Calculated properties

At the LDA level, NiAg3 (I4/mmm, No. 139) shows a near-Fermi-level density of states (DOS, window half-width ≈ 0.2 eV) of 0.468 states/eV per atom and an average Fermi velocity of 6.052 10⁵ m/s.
According to r2SCAN, AuAg (Fd-3m, No. 227) (remark: doubtful) has a near-Fermi-level density of states (DOS, window half-width ≈ 0.2 eV) of 0.286 states/eV per atom.
According to MS-B86bl, MoFe3Si2 (P4/mmm) (-0.8% uniaxial strain along [001]) has a near-Fermi-level density of states (DOS, window half-width ≈ 0.2 eV) of 0.411 states/eV per atom, a ΔE vs. the undeformed cell of 0.809 meV per atom and a uniaxial tensile stress (negative in compression) of -2.924 GPa.
At the HISS level, Mg5Zn (R32, No. 155) shows a near-Fermi-level density of states (DOS, window half-width ≈ 0.2 eV) of 0.295 states/eV per atom.
At the vdW-DF3-opt2 level, Ru2NiAl3 (P-3m1, No. 164) (+4.5% biaxial strain in (0001), no Poisson relaxation) shows a near-Fermi-level density of states (DOS, window half-width ≈ 0.2 eV) of 0.266 states/eV per atom, a ΔE vs. the undeformed cell of 67.66 meV per atom and an average in-plane stress (σxx + σyy)/2 (tensile > 0) of 16.75 GPa.
At the PBEsol level, ZrNb2Al (P4/mmm, No. 123) shows a near-Fermi-level density of states (DOS, window half-width ≈ 0.2 eV) of 0.960 states/eV per atom, a Hill-averaged shear modulus GH of 60.39 GPa, a modulus of elasticity (Hill average) of 157.4 GPa, a C11 of 187.4 GPa, a C12 of 127.0 GPa and a C13 of 84.45 GPa.
At the mBEEF level, C15 TaV2 (Fd-3m, No. 227) (uniaxially strained by -1% along [110]) shows a near-Fermi-level density of states (DOS, window half-width ≈ 0.2 eV) of 1.429 states/eV per atom, a ΔE vs. the undeformed cell of 0.298 meV per atom and a uniaxial tensile stress (negative in compression) of -1.076 GPa.
At the OFR2 level, Cu5AuIn2 (I4/mmm, No. 139) (using the Pd5AuIn2 cell parameters) shows a near-Fermi-level density of states (DOS, window half-width ≈ 0.2 eV) of 0.322 states/eV per atom.
At the HSE06 level, YAgCu (I4mm, No. 107) shows a near-Fermi-level density of states (DOS, window half-width ≈ 0.2 eV) of 0.337 states/eV per atom, an average Fermi velocity of 6.490 10⁵ m/s, a Hill-averaged shear modulus GH of 30.80 GPa, a modulus of elasticity (Hill average) of 81.41 GPa, a C11 of 99.96 GPa and a C12 of 55.79 GPa.
According to r2SCAN, Zr4CoAg (P4/mmm, No. 123) has a near-Fermi-level density of states (DOS, window half-width ≈ 0.2 eV) of 0.536 states/eV per atom, a spin polarization near the Fermi level of -13.44 % and a highest spin moment of any atom of 1.509 μB.
At the r2SCAN+SOC level, Re2SSeTe2 (P3m1, No. 156) shows a near-Fermi-level density of states (DOS, window half-width ≈ 0.2 eV) of 0.606 states/eV per atom, a highest spin moment of any atom of 0.830 μB and a max. abs. orbital moment on a single atom of 0.121 μB.
According to MS1, HfTiMoPd (F-43m, No. 216) (using the HfTiMoCu cell parameters) has a near-Fermi-level density of states (DOS, window half-width ≈ 0.2 eV) of 0.386 states/eV per atom and an average Fermi velocity of 4.009 10⁵ m/s.
According to LDA, TiWZn4 (F-43m, No. 216) has a near-Fermi-level density of states (DOS, window half-width ≈ 0.2 eV) of 0.463 states/eV per atom.
At the optB88-vdW level, Y3LuCo4 (Cm, No. 8) shows a near-Fermi-level density of states (DOS, window half-width ≈ 0.2 eV) of 1.043 states/eV per atom.
At the r2SCAN level, Hf4ZnSnO2 (P-6m2) (remark: doubtful: it relaxed to a cell whose proportions differ from the given one's by over 8%) shows a near-Fermi-level density of states (DOS, window half-width ≈ 0.2 eV) of 0.477 states/eV per atom.
At the r2SCAN+rVV10 level, HfNbW2N4 (P3m1, No. 156) shows a near-Fermi-level density of states (DOS, window half-width ≈ 0.2 eV) of 0.450 states/eV per atom.
At the HISS level, Ta2WB4 (Immm, No. 71) shows a near-Fermi-level density of states (DOS, window half-width ≈ 0.2 eV) of 0.240 states/eV per atom.
According to optB88-vdW, LaZr2Zn (P4/mmm, No. 123) has a near-Fermi-level density of states (DOS, window half-width ≈ 0.2 eV) of 0.727 states/eV per atom and an average Fermi velocity of 3.349 10⁵ m/s.
According to r2SCAN+rVV10, CaNi2Ga (P63/mmc, No. 194) has a near-Fermi-level density of states (DOS, window half-width ≈ 0.2 eV) of 0.568 states/eV per atom.
At the HSE06 level, AuZn2Al (I-4m2, No. 119) (using the CuZn2Al cell parameters) shows a near-Fermi-level density of states (DOS, window half-width ≈ 0.2 eV) of 0.314 states/eV per atom and an average Fermi velocity of 10.31 10⁵ m/s.
According to r2SCAN, LaNiSi2 (R-3m, No. 166) has a near-Fermi-level density of states (DOS, window half-width ≈ 0.2 eV) of 0.371 states/eV per atom, an average Fermi velocity of 5.559 10⁵ m/s, a direction-averaged Drude plasma frequency of 4.275 eV, an ab-plane unscreened plasma frequency of 4.498 eV, a Drude plasma energy ħω_p along the c axis of 3.791 eV and a directionally averaged resistivity–mean free path product of 16.06 10⁻¹⁶ Ω m².
According to optB88-vdW, CaRu2GeAs (I4mm) (-0.5% biaxial strain in the (100) plane) has a near-Fermi-level density of states (DOS, window half-width ≈ 0.2 eV) of 0.565 states/eV per atom, a ΔE vs. the undeformed cell of 0.509 meV per atom and an average in-plane stress (σxx + σyy)/2 (tensile > 0) of -0.911 GPa.
At the SCAN+rVV10 level, Pd4Mo (R-3m, No. 166) shows a near-Fermi-level density of states (DOS, window half-width ≈ 0.2 eV) of 0.668 states/eV per atom.
According to LDA, MgLu3O (Pm-3m, No. 221) (using the MgLa3O cell parameters) has a near-Fermi-level density of states (DOS, window half-width ≈ 0.2 eV) of 0.782 states/eV per atom.
At the HSEsol+SOC level, InSnSb (P3m1) (-0.75% uniaxial strain along [0001]) shows a near-Fermi-level density of states (DOS, window half-width ≈ 0.2 eV) of 0.303 states/eV per atom, a ΔE vs. the undeformed cell of 0.259 meV per atom and a uniaxial tensile stress (negative in compression) of -0.297 GPa.
At the LDA level, Nb5Mo3 (P4/mmm, No. 123) shows a near-Fermi-level density of states (DOS, window half-width ≈ 0.2 eV) of 0.756 states/eV per atom.
According to OFR2, ZrMoSe3Te (P3m1, No. 156) (biaxial ε∥ = -0.5%, (0001) plane) has a near-Fermi-level density of states (DOS, window half-width ≈ 0.2 eV) of 0.393 states/eV per atom.
According to PBEsol, Ru6GeSi2 (P-62m, No. 189) has a near-Fermi-level density of states (DOS, window half-width ≈ 0.2 eV) of 0.914 states/eV per atom, a Hill-averaged shear modulus GH of 97.08 GPa, a modulus of elasticity (Hill average) of 259.4 GPa, a C11 of 375.0 GPa, a C12 of 255.9 GPa and a C13 of 180.1 GPa.
At the revTPSS level, VTa (P4/nmm) (on the lattice of VW) shows a near-Fermi-level density of states (DOS, window half-width ≈ 0.2 eV) of 1.387 states/eV per atom and an average Fermi velocity of 4.308 10⁵ m/s.
According to HSE06, BaAu2Ge2 (I4/mmm) has a near-Fermi-level density of states (DOS, window half-width ≈ 0.2 eV) of 0.308 states/eV per atom.
At the optB88-vdW level, YScZnAg (F-43m) shows a near-Fermi-level density of states (DOS, window half-width ≈ 0.2 eV) of 0.986 states/eV per atom and an average Fermi velocity of 3.147 10⁵ m/s.
According to HSE06, A15 V3Ga (biaxial ε∥ = -3%, (001) plane) has a near-Fermi-level density of states (DOS, window half-width ≈ 0.2 eV) of 0.665 states/eV per atom, a ΔE vs. the undeformed cell of -5.426 meV per atom and an average in-plane stress (σxx + σyy)/2 (tensile > 0) of -4.643 GPa.